Ta2RuCoSi2 [No. 166], neutral Ru interstitial, 24-atom cell | rev-vdW-DF2 | electronic density of states near the Fermi level (within about 0.4 eV) 0.522 states/eV per atom
Ag8Cu [P-31m] | HSE12 (remark: doubtful) | electronic density of states near the Fermi level (within about 0.4 eV) 0.258 states/eV per atom
Pt3Pd13 [No. 38], neutral vacant Pd site (site 7 of 7), 32-atom cell | PBEsol | electronic density of states near the Fermi level (within about 0.4 eV) 1.611 states/eV per atom
ZrPd14In [No. 123] | r2SCAN | electronic density of states near the Fermi level (within about 0.4 eV) 0.974 states/eV per atom
Sc2MnPt9 [No. 123], neutral H in an interstitial position, 24-atom cell | PBEsol | electronic density of states near the Fermi level (within about 0.4 eV) 0.635 states/eV per atom | spin polarisation in the vicinity of the Fermi level 20.62 % | net spin magnetic moment per cell 8.114 Bohr magnetons | maximum site-projected spin moment 3.781 Bohr magnetons
Ti6C3O2 [No. 12] | HSE06 | electronic density of states near the Fermi level (within about 0.4 eV) 0.275 states/eV per atom
Ti2V3Cu [No. 166] | LDA | electronic density of states near the Fermi level (within about 0.4 eV) 1.246 states/eV per atom
ScPt12Sn3 [No. 123], neutral vacant Pt site (site 5 of 5), 32-atom cell | HSE06 | electronic density of states near the Fermi level (within about 0.4 eV) 0.355 states/eV per atom
Be17Zr2 [R-3m], neutral Be vacancy (12-fold site), 38-atom cell | PBEsol | electronic density of states near the Fermi level (within about 0.4 eV) 0.194 states/eV per atom
Zr4Zn2ON [Amm2] | HSE06 | electronic density of states near the Fermi level (within about 0.4 eV) 0.390 states/eV per atom | mixing enthalpy with respect to Cmcm Zr2ZnO and Cmcm Zr2ZnN -0.620 meV per atom
palladium trifluoride (PdF3) [No. 150] | r2SCAN-L | electronic density of states near the Fermi level (within about 0.4 eV) 0.396 states/eV per atom
Hf3Zr2S6Te4 [No. 1], neutral Te antisite on the S site (site 6 of 6), 30-atom cell | r2SCAN+D3(BJ) | electronic density of states near the Fermi level (within about 0.4 eV) 0.189 states/eV per atom